Calculated properties

Task: estimate the r2SCAN+SOC result for Ni₂SrGe (space group P6₃/mmc, #194) (remark: not checked against measurements).
Answer: λ 0.304, transport electron-phonon coupling constant λtr along a 0.308, transport electron-phonon coupling constant λtr along c 0.278 and Allen-Dynes logarithmic average phonon frequency 14.5 meV

Task: estimate the scalar-relativistic PBE0 result for an isolated P⁰–Fe⁰ atom pair (state: lowest found, energy reference: free atoms) (remark: not checked against measurements).
Answer: two-body interaction energy at 1.8 Å separation -1.175 eV and two-body interaction energy at 2 Å separation -1.940 eV

Task: estimate the rev-vdW-DF2//r2SCAN+rVV10 result for the reaction O-H* + Ru(EtCp)2 → O-Ru(EtCp)* + EtCpH (first ligand exchange) on hydroxylated α-Al2O3(0001), with 15.3 bridging OH per nm² (1.37 nm² cell) (remark: not checked against measurements).
Answer: adsorption energy of the reactant before it reacts (negative values mean binding) -0.89 eV, net reaction energy including product desorption, from separated reactants to separated products 1.39 eV, energy of the separated products relative to the separated reactants, at the best site found 1.36 eV and energy change from separated reactants to products still adsorbed on the surface 2.10 eV

Task: estimate the DFT (r2SCAN) result for Ni migration by the vacancy mechanism in MoN (space group Pnma) (on Mo's site, paired with a vacancy of Mo, axes b < c < a).
Answer: QTAIM charge of Ni in the ground-state configuration 0.78 e, μ(Ni) in the lowest-energy state 0.0 μB, relaxation volume in the lowest-energy state -5.8 Å^3 and minimum Ni-N distance in the ground state 1.84 Å